DFT results

[HSE06] Mg4PdZn2 in R-3m: bulk modulus K = 52 GPa
[SevenNet-0 (machine-learned potential)] LaPtSn₂ in P2₁/m: bulk modulus K = 73 GPa
[PET-OMAD-S (machine-learned potential)] Sn₅Se₅S in Cm: bulk modulus K = 39 GPa
[MACE-MPA-0 (machine-learned potential)] Ba₂ZrPdO₆ in Fm3̄m: bulk modulus K = 134 GPa
[HSE06] V3Pd2Pt in P4/mmm: bulk modulus K = 238 GPa
[PET-OMat-S (machine-learned potential)] NaAcFeH₆ in P3m1: bulk modulus K = 48 GPa
[PBEsol] MnFe₂Cd in P4/mmm: bulk modulus K = 132 GPa
[MACE-MPA-0 (machine-learned potential)] Ba₃SrTi₄O₁₀ in I4/mmm: bulk modulus K = 114 GPa